We ran DFT-LDA on a neutral Cs vacancy in Cs2ZnSi (Cmcm) (32-atom cell, from the pure elements) (remark: doubtful: it includes the strain energy of another functional's geometry) and found that its formation energy is 0.99 eV. When the (11-20) face of trigonal Mg2Ti4CN (P-3m1, No. 164) (4.6-Å-thick slab) is calculated with HSE, the electron work function is 3.41 eV. We ran DFT-LDA on a (100) film of Co2Ge (about 7 Å thick, with Pt for the outermost Co) and found that its calculated band gap E_g is 0.00 eV. When the (010) face of monoclinic RbK2SnSb3 (Cm, No. 8) (6.5-Å-thick slab) is calculated with HISS+SOC (remark: doubtful: it includes the strain energy of another functional's geometry), the surface formation energy is 0.30 J/m². When a neutral Hf vacancy in HfZr3Sb2P2 (P3m1) (32-atom cell) is calculated with HSE, the DOS near E_F (about ±0.4 eV) is 0.367 states/eV per atom. We ran vdW-DF-cx on the (110) face of B2 LuCd (15.3-Å-thick slab) (remark: doubtful: it includes the strain energy of another functional's geometry) and found that its surface formation energy is 1.29 J/m². When Pt2Si (I4/mmm) is calculated with GGA-PBEsol, the DOS near E_F (about ±0.4 eV) is 0.278 states/eV per atom. When Hf4NiAl (P4/mcc) is calculated with r²SCAN, the DOS near E_F (about ±0.4 eV) is 1.115 states/eV per atom.